crystal; functional; remark; energy at the step's foot relative to the terrace [eV]
one Al adatom at the A step of Re(0001), the step with a square microfacet; r2SCAN+rVV10; -; -1.098
one Pt adatom at the A step of Ni(111), the step with a square microfacet; r2SCAN+rVV10; -; -1.315
a single W adatom at a B step (with a triangular microfacet) of Ir(111); RPBE; the adatom is metastable, as it's lower once it enters or rearranges the surface; -0.846
a single Ni adatom at a close-packed step of fcc Co(100); RPBE; -; -0.367